An O atom (bonded to 1 In, 1 Ga and 2 Zn at 1.86 to 2.51 Å) in a-InGaZnO4 (cooling rate 3 K/ps) (defect-free, quenched sample 2) was studied in LAK on r2SCAN geometries (remark: such values missed their lab check; a learned potential made the glass), where its ¹⁷O QCC (C_Q) equals -1.87 MHz.